According to rev-vdW-DF2, COOH adsorbed on Mo(110) with an O precoverage of 6.2 nm⁻² (cell cross-section 1.12 nm^2) (remark: this method missed its lab check on clean surfaces) has a formation energy E_f with respect to gaseous H₂O, CH₄ and H₂ of 0.79 eV and a ΔΔE_ads vs. clean surface (positive = weaker binding) of 0.24 eV.
According to rev-vdW-DF2, BH₂ adsorbed on the Ru(101̄1) surface (remark: this method missed its lab check) has a formation energy ΔE_f with respect to gaseous BH₃ and H₂ of -2.72 eV.
According to HSE06 (relaxed in HSE06), F on O's site in amorphous InGaZnO4 of low density (4.75 g/cm³) (at an O site originally bonded to Ga at 1.83 Å, In at 2.10 Å, In at 2.21 Å, Fermi level at the conduction band minimum, against ½F2 and ½O2) (remark: a learned potential made the glass; not checked against measurements; one site in one model; includes a lasting rearrangement of the glass) has an E_f (q = -1) of -0.05 eV.